* a free neutral Na atom, lowest spin-unrestricted state found: scalar-relativistic r²SCAN net number of unpaired spins 1, highest occupied orbital energy -3.11 eV
* neutral P atom interacting with a neutral Hf atom in vacuum, lowest-lying state found, unrestricted orbitals: scalar-relativistic LDA (remark: unlike r2SCAN's) number of spin-up minus spin-down electrons with the atoms 1.2 Å apart 1
* neutral B atom interacting with a neutral Te atom in vacuum, lowest-lying state found, unrestricted orbitals: scalar-relativistic r²SCAN number of spin-up minus spin-down electrons with the atoms 1.6 Å apart 1, number of spin-up minus spin-down electrons with the atoms 1.8 Å apart 1
* neutral H atom interacting with a neutral Ca atom in vacuum, lowest-lying state found, unrestricted orbitals: scalar-relativistic r²SCAN (remark: spin-contaminated, so the true ground state's may differ) number of spin-up minus spin-down electrons with the atoms 0.05 Å apart 1, number of spin-up minus spin-down electrons with the atoms 0.07 Å apart 1, number of spin-up minus spin-down electrons with the atoms 0.1 Å apart 1
* an isolated pair of neutral Si and Tc atoms, lowest electronic state found, spin-unrestricted: scalar-relativistic r²SCAN (remark: spin-contaminated, so the true ground state's may differ) number of spin-up minus spin-down electrons with the atoms 2 Å apart 3
* an isolated pair of neutral In and Au atoms, lowest electronic state found, spin-unrestricted: scalar-relativistic r²SCAN number of spin-up minus spin-down electrons with the atoms 0.4 Å apart 0.00, number of spin-up minus spin-down electrons with the atoms 0.45 Å apart 0.00, number of spin-up minus spin-down electrons with the atoms 0.5 Å apart 2, number of spin-up minus spin-down electrons with the atoms 0.7 Å apart 2, number of spin-up minus spin-down electrons with the atoms 0.8 Å apart 2, number of spin-up minus spin-down electrons with the atoms 0.9 Å apart 2
* neutral Rh atom interacting with a neutral Pt atom in vacuum, lowest-lying state found, unrestricted orbitals: scalar-relativistic LDA (remark: unlike r2SCAN's) number of spin-up minus spin-down electrons with the atoms 0.6 Å apart 1, number of spin-up minus spin-down electrons with the atoms 0.7 Å apart 1, number of spin-up minus spin-down electrons with the atoms 1.3 Å apart 1
* an isolated pair of neutral Rh and In atoms, lowest electronic state found, spin-unrestricted: scalar-relativistic MP2 (remark: unlike r2SCAN's) number of spin-up minus spin-down electrons with the atoms 1 Å apart 0.00, number of spin-up minus spin-down electrons with the atoms 1.2 Å apart 0.00
* an isolated pair of neutral Na atoms, lowest electronic state found, spin-unrestricted: scalar-relativistic r²SCAN (remark: spin-contaminated, so the true ground state's may differ) number of spin-up minus spin-down electrons with the atoms 0.1 Å apart 2
* an isolated pair of neutral N atoms, lowest electronic state found, spin-unrestricted: scalar-relativistic PBE0 (remark: unlike r2SCAN's) number of spin-up minus spin-down electrons with the atoms 0.25 Å apart 0.00
* neutral Xe atom interacting with a neutral Tl atom in vacuum, lowest-lying state found, unrestricted orbitals: scalar-relativistic r²SCAN number of spin-up minus spin-down electrons with the atoms 0.9 Å apart 1, number of spin-up minus spin-down electrons with the atoms 1 Å apart 1, number of spin-up minus spin-down electrons with the atoms 1.1 Å apart 1, number of spin-up minus spin-down electrons with the atoms 1.2 Å apart 1, number of spin-up minus spin-down electrons with the atoms 1.3 Å apart 1, number of spin-up minus spin-down electrons with the atoms 1.4 Å apart 1
* neutral Xe atom interacting with a neutral Pt atom in vacuum, lowest-lying state found, unrestricted orbitals: scalar-relativistic r²SCAN number of spin-up minus spin-down electrons with the atoms 1.6 Å apart 0.00, number of spin-up minus spin-down electrons with the atoms 1.8 Å apart 0.00, number of spin-up minus spin-down electrons with the atoms 2 Å apart 0.00, number of spin-up minus spin-down electrons with the atoms 2.2 Å apart 0.00, number of spin-up minus spin-down electrons with the atoms 2.4 Å apart 0.00
* an isolated pair of neutral Ne and Ca atoms, lowest electronic state found, spin-unrestricted: scalar-relativistic Hartree-Fock (remark: unlike r2SCAN's) number of spin-up minus spin-down electrons with the atoms 0.35 Å apart 2, number of spin-up minus spin-down electrons with the atoms 0.9 Å apart 2
* neutral B atom interacting with a neutral As atom in vacuum, lowest-lying state found, unrestricted orbitals: scalar-relativistic MP2 (remark: unlike r2SCAN's) number of spin-up minus spin-down electrons with the atoms 0.1 Å apart 2, number of spin-up minus spin-down electrons with the atoms 1.6 Å apart 0.00
* neutral H atom interacting with a neutral Cs atom in vacuum, lowest-lying state found, unrestricted orbitals: scalar-relativistic r²SCAN (remark: spin-contaminated, so the true ground state's may differ) number of spin-up minus spin-down electrons with the atoms 0.45 Å apart 0.00, number of spin-up minus spin-down electrons with the atoms 0.5 Å apart 0.00, number of spin-up minus spin-down electrons with the atoms 0.8 Å apart 0.00
* an isolated pair of neutral P and Re atoms, lowest electronic state found, spin-unrestricted: scalar-relativistic r²SCAN number of spin-up minus spin-down electrons with the atoms 1.2 Å apart 2, number of spin-up minus spin-down electrons with the atoms 1.3 Å apart 2